Simulation summary

We ran GFN1-xTB (tight binding) on Bi₄Te₄SeS [P2/m] (remark: doubtful: it relaxed to a cell whose proportions differ from the given one's by over 8%) and found that its shear modulus (Hill average) is 15.20 GPa, its Young's modulus (Hill average) is 41.99 GPa, its highest zone-centre vibration of the computed cell is 263.0 cm⁻¹ and its Poisson's ratio (Hill average) is 0.381.
We ran SevenNet-l3i5 (machine-learned potential) on a neutral Pd interstitial in Li2PdTeO6 [R3] (40-atom cell, from the pure elements) and found that its defect formation energy is 1.8 eV.
We ran r2SCAN+SOC on the (001) face of Ti₄MoC₄ [I4/m] (8.6 Å film) and found that its work function is 4.0 eV.
When the neutral Bi vacancy in indium bismuthide [I4/m] (24-atom cell) is calculated with HSE06, the density of states within about 0.4 eV of the Fermi level is 0.456 states/eV per atom.
We ran r2SCAN on Mn substituting for Ti (site 2 of 2) in La4Ti3O12 [R-3] (1 in 6) and found that its lattice constant a is 5.536 Å, its lattice constant c is 26.22 Å, its mean distance from the doped site to its 6 nearest neighbours is 1.923 Å and its change in volume per atom is -0.914 %.
We ran r2SCAN+D3(BJ) on the (10-10) face of Ti₄Ru [R-3m] (8.9 Å film) and found that its surface energy is 2.9 J/m².
We ran TM on Al substituting for Ga in Nb2GaC MAX phase [P63/mmc] (1 in 8) and found that its density of states within about 0.4 eV of the Fermi level is 0.392 states/eV per atom.
When a neutral Ba vacancy (14-fold site) in Ba6PdN [C2/m] (32-atom cell) is calculated with WC, the density of states within about 0.4 eV of the Fermi level is 0.811 states/eV per atom.
When Ca3AuIn3Ge2 [P31m] is calculated with MS1, the density of states within about 0.4 eV of the Fermi level is 0.212 states/eV per atom.
We ran PET-OMat-S (machine-learned potential) on V₆FeIr [Pm-3] and found that its energy of formation is -0.3 eV per atom.
We ran LDA on V₅Rh₄Pd [P4/mmm] and found that its density of states within about 0.4 eV of the Fermi level is 1.086 states/eV per atom.
We ran BLYP on the (110) face of Ti₄AuZn [P4/mmm] (4.2 Å film) and found that its density of states within about 0.2 eV of the Fermi level is 1.566 states/eV per atom.
When Ge₃C [R-3m] is calculated with PBEsol (remark: without LO-TO splitting), the top optical phonon is 636 cm⁻¹.
When a 2D sheet of Sn₄SSe₇ [Cm] (1 layer) is calculated with r2SCAN+D3(BJ), the calculated smallest direct gap is 1.218 eV.
When a sheet of Ti2Sn3S6Se4 [C2/m] (2 layers) is calculated with HSE03, the work function is 6.2 eV.
When the (110) surface of Ni4CuAl5 [P4/mmm] (8.2 Å film) is calculated with HSE12, the work function is 4.8 eV.